According to DFT (PBEsol), Na₄BaO₃ [No. 156] has an average volume per atom of 15.7 Å³/atom.